Calculated properties

Formula; Space group; Theory; 450 nm reflectance [%]; 550 nm reflectance [%]; 633 nm reflectance [%]; 650 nm reflectance [%]
monoclinic Al3Au2Ca2Mg; Cm, no. 8; DFT (r2SCAN); 59; 53; 49; 50
tetragonal Cu5GaZn4; P4/mmm, no. 123; DFT (r2SCAN); 57; 57; 64; 70